We ran PET-OMat-S (machine-learned potential) on Sr2MgAu (P4/mmm) and found that its mean atomic volume is 32.4 Å³ per atom. We ran r²SCAN on BaCaGe (Pnma) and found that its mean atomic volume is 33.3 Å³ per atom. When barium carbide (C2/c, No. 15) is calculated with r²SCAN, the mean atomic volume is 23.4 Å³ per atom. When Rb2InGaAs2O (Cm) is calculated with r²SCAN, the mean atomic volume is 26.2 Å³ per atom. We ran PBEsol on FeCu$_2$In$_4$ intermetallic (Fmmm, No. 69) and found that its mean atomic volume is 17.7 Å³ per atom. When manganese palladium phosphide (MnPdP) (P4/nmm, No. 129) is calculated with r²SCAN, the mean atomic volume is 13.3 Å³ per atom. We ran PBEsol on Pb5STeSe3 (Imm2) and found that its mean atomic volume is 28.9 Å³ per atom. When Al6S2OSe6 (Imm2) is calculated with HSE06, the mean atomic volume is 24.1 Å³ per atom. We ran r²SCAN+SOC on ZrTiPdIn intermetallic (P4mm, No. 99) and found that its mean atomic volume is 18.6 Å³ per atom. When CdI2-type calcium iodide (P$\bar{3}$m1, No. 164) is calculated with HSE06+D3, the mean atomic volume is 42.2 Å³ per atom. When Rb$_3$TeF (Pm$\bar{3}$m, No. 221) is calculated with r²SCAN, the mean atomic volume is 33.8 Å³ per atom. We ran r²SCAN on Hf3RhCo2Al3 (P-62m) and found that its mean atomic volume is 15.8 Å³ per atom. When RuZr$_6$TeSe (P$\bar{6}$, No. 174) is calculated with PBEsol, the mean atomic volume is 20.1 Å³ per atom. When Ruddlesden-Popper Cd$_2$Rb$_3$Cl$_7$ is calculated with LDA, the mean atomic volume is 27.9 Å³ per atom. We ran SevenNet-0 (machine-learned potential) on vanadium silicide (V$_5$Si) (Cmmm, No. 65) and found that its mean atomic volume is 13.2 Å³ per atom. We ran PBEsol on HfFeGe (P4/nmm) and found that its mean atomic volume is 15.3 Å³ per atom. When cadmium mercury oxide (Cd$_2$HgO$_3$) (R$\bar{3}$m, No. 166) is calculated with PBEsol, the mean atomic volume is 14.9 Å³ per atom. We ran MACE-MPA-0 (machine-learned potential) on nickel aluminum phosphide (Ni$_2$AlP) (P2$_1$/c, No. 14) and found that its mean atomic volume is 12.5 Å³ per atom. When tantalum tungsten telluride (Ta$_2$WTe$_6$) (C2/m, No. 12) is calculated with r²SCAN+D3(BJ), the mean atomic volume is 26.4 Å³ per atom. When Pd4AuCu (P4/mmm) is calculated with r²SCAN, the mean atomic volume is 14.8 Å³ per atom. When TaIrCuNi3 (R3m) is calculated with MS-PBEl, the mean atomic volume is 12.0 Å³ per atom. We ran MACE-MPA-0 (machine-learned potential) on Pb$_3$Ca$_2$As$_3$O$_{12}$Br (P6$_3$/m, No. 176) and found that its mean atomic volume is 16.3 Å³ per atom. When calcium ruthenium arsenide (CaRu$_2$As$_2$) (I4/mmm, No. 139) is calculated with PET-OMat-S (machine-learned potential), the mean atomic volume is 18.6 Å³ per atom. We ran r²SCAN on Al$_2$AgCuPtRhTi$_2$ (I$\bar{4}$, No. 82) and found that its mean atomic volume is 14.7 Å³ per atom. When CeRh$_2$Sn$_2$ intermetallic (P4/nmm, No. 129) is calculated with PBEsol, the mean atomic volume is 20.8 Å³ per atom. When ordered Ti$_2$In$_{0.5}$Ga$_{0.5}$ (C2/m, No. 12) is calculated with SevenNet-0 (machine-learned potential) (remark: doubtful: it relaxed to a cell whose proportions differ from the given one's by over 8%), the mean atomic volume is 17.6 Å³ per atom. We ran r²SCAN on LaNi$_2$Zn$_5$ intermetallic (Immm, No. 71) and found that its mean atomic volume is 16.3 Å³ per atom. We ran LDA on zinc copper sulfide (Zn$_3$CuS$_4$) (P$\bar{4}$3m, No. 215) and found that its mean atomic volume is 18.4 Å³ per atom. When La$_6$NiSn$_2$ intermetallic (Fm$\bar{3}$m, No. 225) is calculated with r²SCAN, the mean atomic volume is 31.1 Å³ per atom. When SnGe$_4$S$_3$Te$_2$ (I4mm, No. 107) is calculated with r²SCAN, the mean atomic volume is 24.5 Å³ per atom. We ran r²SCAN on C14 Ni$_3$Nb$_2$Si and found that its mean atomic volume is 12.8 Å³ per atom. We ran r²SCAN on ordered In$_{0.4}$Ga$_{0.6}$Sb (I$\bar{4}$m2, No. 119) and found that its mean atomic volume is 31.3 Å³ per atom.